According to PBE0, CaO [Pm-3m] has a total (electronic + ionic) dielectric constant of 52.0. As measured, CaO (NaCl type, Fm-3m) has a static permittivity of 12.

At the r2SCAN+rVV10 level, GaGeTe [R-3m] shows a total (electronic + ionic) dielectric constant of 11.8.